DFT results

formula  case  theory  remark  in-plane surface stress τ in the direction of the 6.69 Å cell vector (positive in tension) [N/m]  diagonal component of the surface stress tensor perpendicular to the 6.69 Å lattice vector (tension taken as positive) [N/m]  unsigned shear surface stress along the cell's 6.69 Å side [N/m]
isolated slab with 3 metal-atom layers built from bulk P21/c HfO₂ in the (1̄11) orientation  each face losing 4 O per 44 Å² and gaining 2 F for every O lost  r2SCAN+rVV10  not checked against measurements  -0.03  -0.99  0.78